fluorine-on-oxygen substitutional defect in InGaZnO4 (amorphous), O position, pre-defect bond distances (Å): 1.86 (Ga), 2.17 (In), 2.18 (Zn), 2.19 (Zn)
functional: HISS
remark: a learned potential made the glass; not checked against measurements; one site in one model
(+/−) thermodynamic transition level below the conduction band edge: -0.33 eV